At the HSE06 with spin-orbit coupling level, AgInS4Zn2 [I-4, #82] shows a computed VBM–CBM gap of 2.13 eV. As measured, Ag0.5In0.5ZnS2 (alloy) has an optical gap of 1.95 eV (solid solution of ZnS and AgInS2).
According to r²SCAN, beta-BeLi2O4Si has a computed VBM–CBM gap of 6.92 eV.
At the r²SCAN level, Sn3SiO5 [Cc] shows a computed VBM–CBM gap of 1.99 eV.
At the r²SCAN+rVV10 level, AgSbBr4 [C2/c] shows a computed VBM–CBM gap of 2.25 eV.
At the HSE level, GeNb4O32Sr23 [Cm, #8] shows a computed VBM–CBM gap of 1.51 eV.
According to r²SCANh, AlB7O24Sb8Sr24 [P-6m2, #187] has a computed VBM–CBM gap of 2.85 eV.
At the HSEsol level, Cd7GeMg8S8Se8 [Cm, #8] shows a computed VBM–CBM gap of 1.85 eV.
At the r²SCAN+rVV10 level, AlB2-type BaGa2 [P6/mmm, #191] shows a computed VBM–CBM gap of 0.00 eV.
At the PBE0 level, F6Li2Si [Fm-3m, #225] shows a computed VBM–CBM gap of 10.14 eV.
At the r²SCAN level, K2W2O7 [P21/c] shows a computed VBM–CBM gap of 2.87 eV.
At the G0W0 with spin-orbit coupling level, CsK2Sb [Fm-3m, #225] shows a computed VBM–CBM gap of 2.07 eV. In the lab, it shows a band gap of 1.0 eV (cubic, p-type photocathode).
At the r²SCAN level, C18OZr19 [R-3, #148] shows a computed VBM–CBM gap of 0.00 eV.